TaTiSi (space group No. 157), germanium-on-silicon substitution (GeSi) (6-fold site), 1 in every 9 substituted
functional: optB86b-vdW
remark: doubtful: the average over energy may be far from the value at the Fermi level itself, and can even change the other way
electronic density of states near the Fermi level (within about 0.4 eV): 0.793 states/eV per atom

In$_{2}$RuY$_{6}$ (space group No. 157), zirconium-on-yttrium substitution (ZrY) (14-fold site), 1 in every 18 substituted
functional: DFT-r2SCAN
electronic density of states near the Fermi level (within about 0.4 eV): 1.099 states/eV per atom

D022 TaAl3 (space group I4/mmm), Li substituting for Ta, 1 in 9
functional: r2SCAN+D3(BJ)-ATM
electronic density of states near the Fermi level (within about 0.4 eV): 0.188 states/eV per atom

Ag5F6 (space group C2/m), neutral Ag vacancy (site 2 of 3), 33-atom cell
functional: DFT (LDA)
electronic density of states near the Fermi level (within about 0.4 eV): 0.493 states/eV per atom